Calculated properties

When a nitrogen-for-carbon substitution complexed with a fluorine-for-carbon substitution (NC–FC) in 4H-SiC (4H polytype, charge +1, spin 1/2, on the hexagonal site of C and the quasi-cubic site of C, about C1 symmetry, nucleus: C with 4 Si at 1.88 to 1.91 Å, 4.87 Å from the atom with the most spin) is calculated with HSE06 (remark: this charge is never the stable one), the ¹³C Fermi contact term a is 26.6 MHz, the axial component b of the carbon-13 hyperfine tensor (A∥ = a + 2b) is 3.46 MHz, the net unpaired spin inside the atomic Voronoi polyhedron is 0.033 electrons, the s-orbital spin population in the atom's PAW sphere is 0.004 electrons and the integrated p spin density inside the atomic PAW sphere is 0.018 electrons.

We ran PBEsol on HSE06 geometries on aluminum on a lattice site (AlC) in diamond (C) (charge 0, spin 1/2, about C3v symmetry, nucleus: C with 4 C at 1.52 to 1.56 Å, 4.17 Å from the atom with the most spin, mean of 3 alike) and found that its ¹³C Fermi contact term a is 0.29 MHz, its axial component b of the carbon-13 hyperfine tensor (A∥ = a + 2b) is 1.97 MHz and its net unpaired spin inside the atomic Voronoi polyhedron is 0.013 electrons.